DFT results

Crystal  Symmetry  Case  Method  Result
Co2AuSn  #47  biaxial ε_∥ = +1% on (100) ≡ {110}_tet  SOGGA  D(E) averaged from about 0.4 eV below to about 0.4 eV above E_F 1.069 states/eV per atom; spin polarization near the Fermi level -47.05 %; maximum spin magnetic moment on a single atom 0.674 μB
Sn2GeSi  P-6m2  -  optB86b-vdW  D(E) averaged from about 0.4 eV below to about 0.4 eV above E_F 0.075 states/eV per atom
NbWMo2  Fm-3m  -  r2SCAN+SOC  D(E) averaged from about 0.4 eV below to about 0.4 eV above E_F 0.463 states/eV per atom
Ca3Al4Sn2  #157  neutral Al monovacancy (V_Al) (9-fold site), supercell of 54 atoms  DFT-PBEsol  D(E) averaged from about 0.4 eV below to about 0.4 eV above E_F 0.389 states/eV per atom
Ta5Ti3C8  R3m  -  BLYP  D(E) averaged from about 0.4 eV below to about 0.4 eV above E_F 0.301 states/eV per atom
CoNi2Cu3Al6  #65  -  HISS  D(E) averaged from about 0.4 eV below to about 0.4 eV above E_F 0.184 states/eV per atom; spin polarization near the Fermi level -16.49 %; maximum spin magnetic moment on a single atom 1.466 μB
Hf5GaSb3  #193  Bi at the Sb position (Bi_Sb), 1/12 substitution  DFT-PBEsol  D(E) averaged from about 0.4 eV below to about 0.4 eV above E_F 0.414 states/eV per atom
Sc4As3Te  P63/mmc  Pb substituting for As (site 1 of 2), 1 in 18  DFT-HSE06  D(E) averaged from about 0.4 eV below to about 0.4 eV above E_F 0.222 states/eV per atom
MgAu2Sn  #123  neutral B interstitial (B_i), supercell of 32 atoms  DFT-r2SCAN  D(E) averaged from about 0.4 eV below to about 0.4 eV above E_F 0.305 states/eV per atom
Mo2Ru2CN  #6  neutral antisite N on the Ru sublattice (N_Ru) (next to 2 C and 1 N), supercell of 36 atoms  DFT-r2SCAN  D(E) averaged from about 0.4 eV below to about 0.4 eV above E_F 0.588 states/eV per atom
Ra2CaPtO6  #225  neutral O interstitial (O_i), supercell of 40 atoms  r2SCAN-L  D(E) averaged from about 0.4 eV below to about 0.4 eV above E_F 0.624 states/eV per atom
CaPdPtGe2  I-4m2  neutral Ca vacancy, 25-atom cell  SOGGA  D(E) averaged from about 0.4 eV below to about 0.4 eV above E_F 0.506 states/eV per atom
CaCoGa4  #51  -  DFT-r2SCAN  D(E) averaged from about 0.4 eV below to about 0.4 eV above E_F 0.302 states/eV per atom
Ni3In2Bi  #187  neutral antisite Bi on the Ni sublattice (Bi_Ni), supercell of 36 atoms  DFT-PBEsol  D(E) averaged from about 0.4 eV below to about 0.4 eV above E_F 0.523 states/eV per atom
NbSe2 (niobium diselenide)  #194  -  rev-vdW-DF2  D(E) averaged from about 0.4 eV below to about 0.4 eV above E_F 0.621 states/eV per atom
La4RuCu3  #25  Au at the Cu position (Au_Cu) (next to 7 La and 2 Ru), 1/12 substitution  DFT-r2SCAN  D(E) averaged from about 0.4 eV below to about 0.4 eV above E_F 0.790 states/eV per atom